We ran DFT (PBEsol) on the (11-20) surface of In2Al2AsSb3 in P3m1 (slab thickness = 8.8 Å) and found that its EA is 3.9 eV.
We ran DFT (r2SCAN) on a neutral O vacancy (2-fold site) in K3Mn2O8 in R-3m (26 atoms per supercell) and found that its average outward displacement of the defect's nearest neighbors is 0.342 angstrom and its maximum host-atom displacement is 0.342 angstrom.
We ran HSE12s on the (0 1 0) surface of BeCdSe2 in Pmc21 (slab thickness = 13.9 Å) and found that its valence band maximum below the vacuum level is 6.0 eV.
When SrPbGe in Pnma is calculated with MACE-MPA-0 (machine-learned potential), the bulk modulus K is 36 GPa.
When AgHg2InS4 in Cm is calculated with hybrid DFT (HSE06), the calculated min. direct gap is 0.684 eV and the hole eff. mass (directional harmonic avg.) is 0.319 m_e.
When a neutral O vacancy (site 5 of 8) in Ti3SiO8 in Pm (24-atom cell) is calculated with DFT (PBEsol), the average outward displacement of the defect's nearest neighbors is -0.011 angstrom and the maximum host-atom displacement is 0.332 angstrom.
We ran DFT (r2SCAN) on an O atom occupying a Se lattice site (site 2 of 3) in wurtzite-stannite Cu2CdSiSe4 (1 of 16 replaced) and found that its length of lattice vector a is 7.980 angstrom, its unit-cell edge length b is 6.868 angstrom, its length of lattice vector c is 6.523 angstrom, its mean distance between the dopant and its 4 nearest neighbours is 2.584 angstrom and its atomic volume change ΔΩ/Ω0 is -0.307 %.
When Li2CaBr4 in C2/m is calculated with rMGGAC, the calculated min. direct gap is 6.300 eV.
When a neutral Ge vacancy (next to 2 Ge and 2 Sn) in SnGe3 in Pmm2 (Sn-rich environment, 32 atoms per supercell) is calculated with MACE-MPA-0 (machine-learned potential), the formation energy E_f is 1.2 eV.
We ran hybrid DFT (HSE06) on the (1 1 0) surface of Ca3Pd2Au in P4/mmm (slab thickness = 7.4 Å) (remark: doubtful: it includes the strain energy of another functional's geometry) and found that its surface formation energy is 0.7 J/m².
We ran hybrid DFT (HSE06) on the (0 0 1) surface of Fe2Ir in Cmcm (slab thickness = 8.0 Å) (remark: not the ground state) and found that its calculated E_gap is 0.0 eV.
When Nb4Mo3Ru2 in P-3m1 is calculated with PET-OMat-S (machine-learned potential), the C44 is 102.2 GPa, the Poisson's ratio (Voigt–Reuss–Hill average) is 0.327, the isotropic aggregate VP is 5.951 km/s, the polycrystalline transverse sound velocity is 3.017 km/s and the Debye temperature ΘD from the average sound velocity is 396.1 K.
When TaMo3Ir8Co4 in Cm is calculated with MACE-MPA-0 (machine-learned potential), the isotropic shear modulus μ (Hill approximation) is 159.5 GPa, the VRH Young's modulus is 409.9 GPa, the highest zone-center phonon frequency of the computed cell is 218.8 cm⁻¹, the excess enthalpy over a mechanical mixture of Ama2 TaIr2Co and Ama2 MoIr2Co is 5.878 meV/atom, the Poisson's ratio (Voigt–Reuss–Hill average) is 0.285 and the isotropic aggregate VP is 5.616 km/s.
When the (0 1 0) surface of Sc3FeC4 in Immm (slab thickness = 10.8 Å) is calculated with DFT (r2SCAN), the mean nearest-neighbor separation is 1.829 angstrom, the film thickness measured between the outermost atomic centers is 9.790 angstrom and the shortest interatomic distance is 1.332 angstrom.
We ran DFT (PBEsol) on a Bi atom occupying a Sn lattice site (4-fold site) in Sr2Zn4GaSn3 in P-4m2 (1 of 12 replaced) and found that its ΔE_sub is 0.3 eV.
When a neutral Bi vacancy in Ti6Bi2As in P31m (27 atoms per supercell) is calculated with v2-sregTM, the DOS within ~0.4 eV of EF is 0.984 states/eV per atom.
When a Mn atom occupying a Cd lattice site (site 2 of 3) in Cd3HgS4 in Pm (1 of 12 replaced) is calculated with DFT (r2SCAN), the calculated largest gap near EF is 0.970 eV and the calculated energy separation between the highest filled and lowest empty states is 0.970 eV.
When a Ni atom occupying a vanadium lattice site in scheelite-type YVO4 in I41/a (25% Ni-doped) is calculated with DFT (r2SCAN) (remark: doubtful: the cells may be in different spin or electronic states, so their differences needn't come from the stated change), the calculated energy separation between the highest filled and lowest empty states is 0.393 eV.
When SbNbSe4 in C2/m is calculated with DFT (PBEsol), the DOS within ~0.4 eV of EF is 0.318 states/eV per atom.
When a K atom occupying a Ba lattice site (14-fold site) in Ba5P4 in Cmce (1 of 20 replaced) is calculated with hybrid DFT (HSE06), the calculated largest gap near EF is 1.583 eV and the calculated energy separation between the highest filled and lowest empty states is 0.000 eV.
When Br substituting for I (site 2 of 3) in ZrI2Cl in Amm2 (1 in 16) is calculated with revM06 (remark: doubtful), the calculated largest gap near EF is 2.509 eV and the calculated energy separation between the highest filled and lowest empty states is 2.509 eV.
We ran optB88-vdW on HfTiSSe3 in P3m1 and found that its DOS within ~0.4 eV of EF is 0.320 states/eV per atom.
We ran PET-OMat-S (machine-learned potential) on a neutral I vacancy (site 3 of 3) in Zn3SbI3 in Pm (28-atom cell, μi = μi(pure element)) and found that its formation energy E_f is 2.2 eV.
We ran DFT (LDA) on the (11-20) surface of HgZn3S4 in P3m1 (slab thickness = 9.6 Å) (remark: doubtful: it includes the strain energy of another functional's geometry) and found that its surface formation energy is 0.5 J/m².